Within r2SCAN+rVV10, the etch step *AsH + HBr(g) → Br (on 1 Ga) + *AsH-H (HBr splitting its H-Br bond) on GaAs(110) whose top Ga and As atoms carry one OH and one H respectively (1.35 nm² surface cell) (remark: the saddle may be that of another motion; the surface is metastable, as it has a lower form) is found to have an interatomic As-H distance in the activated complex (bond made by the reaction) of 3.43 Å, an interatomic Br-H distance in the activated complex (bond cleaved by the reaction) of 1.43 Å and a lower bound on the imaginary frequency of the first-order saddle point of 36 1/cm.